Within ωB97M-V//ωB97X-D3(BJ), the gas-phase dissociation BCl3(NMe3) → BCl2(NMe3) + Cl (remark: not checked against measurements) is found to have a D_0 of 5.07 eV.

gaseous InHI2 (name: hydridodiiodoindium) was studied in binary-encounter-Bethe (BEB) theory on Hartree-Fock orbitals with an ωB97M-V threshold (remark: not checked against measurements), where its total electron-impact ionization cross section at 70 eV equals 14.3 Å², its total electron-impact ionization cross section at 100 eV equals 13.3 Å², its total electron-impact ionization cross section at 200 eV equals 9.93 Å², its total electron-impact ionization cross section at 500 eV equals 5.67 Å² and its total electron-impact ionization cross section at 1000 eV equals 3.42 Å².

The C–B complex (C$_{O}$–B$_{Si}$) in alpha-quartz O$_{2}$Si (P3$_{2}$21) (charge -1, spin 1, about C1 symmetry, nucleus: C with 1 B at 1.59 Å and 1 Si at 1.78 Å, part of the defect and with the most spin) was studied in HSE06, where its ¹³C hyperfine A-tensor eigenvalue closest to zero equals 9.20 MHz, its middle principal component of the carbon-13 HFC tensor (ordered by magnitude) equals 118 MHz, its principal ¹³C hyperfine coupling constant of largest magnitude equals 121 MHz and its core-polarization correction to the ¹³C Fermi-contact hyperfine coupling equals -82.0 MHz.

the gas-phase reaction PbF → Pb + F was studied in PBE0-D3(BJ) (remark: spin-orbit coupling is treated only roughly), where its BDE at 298 K equals 381.9 kJ mol⁻¹ and its entropy of reaction at 298 K and 1 bar equals 84 J/(mol K).